Calculated properties

intermetallic Sc₄Co₂Au, thin (0001)-oriented layer, with a thickness of about 14 Å, orientation given in the ordered crystal's own axes
functional: r²SCAN
density of states within about 0.2 eV of the Fermi level: 0.593 states/eV per atom

monoclinic Zr₂TiHfSe₂O₁₀ (space group Cm, No. 8)
functional: vdW-DF-C09
remark: doubtful: it includes the strain energy of another functional's geometry
formation energy: -2.56 eV/atom

CaOF (space group C2/m), Cl substituting for O, 1 in 8
functional: rMS-RPBEl
remark: doubtful: it includes the strain energy of another functional's geometry
substitution energy: 1.57 eV

rhombohedral titanium molybdenum carbide (TiMoC) (space group R3m, No. 160), boron on the carbon site (site 2 of 2), 1 in every 8 substituted
functional: WC
density of states within about 0.4 eV of the Fermi level: 0.764 states/eV per atom

Ti3PtO (space group I4/mcm), neutral O vacancy, 40-atom cell, from the pure elements
functional: r²SCAN
formation energy: 5.91 eV

orthorhombic intermetallic TiMoAuAl (space group Pmmm, No. 47), hafnium on the titanium site, 1 in every 8 substituted
functional: r²SCAN
lattice constant a: 3.440 Å
lattice constant b: 4.126 Å
lattice constant c: 4.436 Å
mean distance from the doped site to its 12 nearest neighbours: 2.875 Å
change in volume per atom: 1.110 %

Ca2Zn3Ga4Sn (space group P-4m2), neutral C interstitial, 30-atom cell
functional: r²SCAN
density of states within about 0.4 eV of the Fermi level: 0.263 states/eV per atom

trigonal molybdenum vanadium tin sulfide (Mo₂VSnS₈) (space group P3m1, No. 156), indium on the molybdenum site (site 1 of 2), 1 in every 6 substituted
functional: PBEsol+DMFT
largest lasting moment of a d shell in the paramagnet: 0.610 μB
largest instantaneous moment of a d shell: 1.848 μB

VNiSi (space group P3m1), In substituting for Si (next to 4 Ni), 1 in 12
functional: r²SCAN+rVV10
remark: doubtful: it includes the strain energy of another functional's geometry
substitution energy: 1.36 eV

MgScPd4Ga2 (space group P4/mmm), Co substituting for Pd, 1 in 16
functional: r²SCAN+rVV10
remark: doubtful: it includes the strain energy of another functional's geometry
substitution energy: 1.17 eV

HfAu2 (space group I4/mmm), neutral Au-on-Hf antisite, 27-atom cell, Hf-rich
functional: MACE-MPA-0 (machine-learned potential)
formation energy: 2.43 eV

orthorhombic Ba₂SiTe₄ (space group Ama2, No. 40)
functional: PET-OMat-S (machine-learned potential)
elastic Debye temperature: 131.4 K